DFT results

TiSi6C7 [R3m], Al substituting for Si (site 6 of 6), 5.56% Al by DFT (PBEsol) -> calculated max. energy gap near E<sub>F</sub> 0.561 eV, calculated E<sub>LUMO</sub> − E<sub>HOMO</sub> 0.000 eV